orthorhombic PtCa2O4 in Imma was studied in HSE06, where its calculated minimum vertical band gap equals 2.879 eV.
tetragonal TiHfN2S in I4mm ((001) biaxial strain, ε = -0.5%) was studied in HSE06, where its calculated band gap Eg equals 1.7 eV.
Within rigid-ion Morse (force field), cubic TiZn6O8 in Fm-3m (+1.5% [111] uniaxial strain) is found to have a V/N of 10 Å³ per atom.
tetragonal AlGaZnS4 in I-4 was studied in HISS, where its V/N equals 21 Å³ per atom.
Within LDA, cubic Nb2TaTi in F-43m is found to have a V/N of 17 Å³ per atom.
hexagonal HfSe in P-6m2 was studied in HSE12, where its electronic density of states near the Fermi level (within about 0.2 eV) equals 0.048 states/eV per atom.
Within optB88-vdW, trigonal IrKTe2 in P-3m1 is found to have a Debye temperature derived from elastic moduli of 217.6 K.
orthorhombic ordered BeTe0.25Se0.75 in Amm2 was studied in r2SCAN+D3(BJ), where its V/N equals 19 Å³ per atom.
tetragonal PdRb2F5 in P4/mmm ((100) biaxial strain, ε = +1.2%) was studied in BLYP, where its electronic density of states near the Fermi level (within about 0.2 eV) equals 0.072 states/eV per atom.
Within r2SCAN+D3(BJ), orthorhombic SiC in Cmmm ((001) biaxial strain, ε = -0.8%) is found to have a longest C bond length in the first coordination shell of 1.367 Å and a perpendicular strain ε⊥ along the (001) normal of 0.219 %.
Within HISS, tetragonal Cs2GeF2Cl4 in I4/mmm (under an applied pressure of 3 GPa) is found to have a calculated band gap Eg of 4.8 eV.
rhombohedral ordered AlP0.5Sb0.5 in R3m ((0001) biaxial strain, ε = +1.2%) was studied in HSE06, where its calculated minimum vertical band gap equals 1.012 eV.
hexagonal Al3Zn2Sc in P6/mmm was studied in PET-OMat-S (machine-learned potential) (remark: without LO-TO splitting), where its maximum zone-center phonon frequency (no LO-TO splitting) equals 422 cm^-1.
Rb2Cu2HfS4 in C222 (+1.5% uniaxial strain along [001]) was studied in r2SCAN+SOC, where its calculated minimum vertical band gap equals 2.603 eV.
Within r2SCAN, rhombohedral AgCa2O6I in R3 (+3% [1-100] uniaxial strain) is found to have a uniaxial tensile stress (negative in compression) of 2.786 GPa.
tetragonal B2NP in P-4m2 ((110) biaxial strain, ε = +2.4%) was studied in r2SCAN, where its unit-cell edge length a equals 2.924 Å, its lattice parameter c equals 8.360 Å, its crystal density equals 3.095 g cm⁻³, its ⟨dNN⟩ equals 1.774 Å, its minimum first-shell distance around B equals 1.697 Å and its longest B bond length in the first coordination shell equals 1.910 Å.